crystal & case & method & remark & Arrhenius activation energy of the reaction from the adsorbed state at 250 °C [eV] & log10 of the forward prefactor in s⁻¹ at 250 °C, with the adsorbed state as the initial state & log10 of the rate constant from the adsorbed state in s⁻¹ at 250 °C & log10 of the backward rate constant (s⁻¹) at 250 °C & log10 of the reaction probability at 250 °C \\
\hline
a-SiO$_{2}$ with an OH site density of 4.1 sites/nm² & reaction [CH2O3S]H* + RuO4 → [CH2O3S]ORuO2(OH)* at a full inhibitor layer of methanesulfonic acid (bound by MeSO3H + OH* → CH3SO3* + H2O; 3.4 per nm²), less one molecule per cell,, 10 Pa gas pressure, 1.45 nm² cell & transition-state theory on r2SCAN+rVV10 & not checked against measurements; an unconfirmed saddle; one patch of a glass that a learned potential made; the slab has a lower form; with estimated vibrations & 1.37 & 11.6 & -1.7 & -3.1 & -12.3 \\